DFT results

Formula, System, Functional, Remark, Solute contribution to the specific grain boundary resistance [fΩ m²], Specific resistance (resistance × area) [fΩ m²], Mean reflection coefficient for electrons [%], G/A (Landauer) [×10¹⁵ S/m²]
Ag at the grain boundary of a Σ5 (001) twist bicrystal of fcc Ir, "substituting for Ir, 2.71 solute atoms per nm²", PBEsol with spin–orbit coupling + Landauer transport, the same calculation in r2SCAN missed its lab check on pure metals' clean boundaries; may not be converged, 0.144, 0.755, 59.2, 0.7841